Calculated properties

- Nb8Mn in I4/mmm: rMS-RPBEl density of states within about 0.2 eV of the Fermi level 1.167 states/eV per atom
- fluorine in C2/m: AFQMC cohesive energy 0.917 eV/atom [experiment: F (solid): cohesive energy = 0.84 eV per atom]
- AgCu6 in R-3m: DFT (LDA) volume 11.7 Å³ per atom
- Os4Au5 in I4/mmm: DFT-HSE06 calculated band gap 0.00 eV
- YPdAl5 in P4/mmm: vdW-DF3-opt1 volume 18.1 Å³ per atom
- CoIrAgAl3 in I4/mmm: DFT-HSE06 (remark: doubtful: it includes the strain energy of another functional's geometry) formation energy -0.54 eV per atom
- MgPd3Cu2 in P-3m1, +1.5% biaxial strain in the (10-10) plane: DFT-PBEsol reflectance at 589 nm 62.40 %, refractive index at 589 nm 2.282, extinction coefficient at 589 nm 3.675, refractive index at 193 nm 1.061, extinction coefficient at 193 nm 1.381
- CoNiCu5 in Cm: PET-OMat-S (machine-learned potential) volume 11.5 Å³ per atom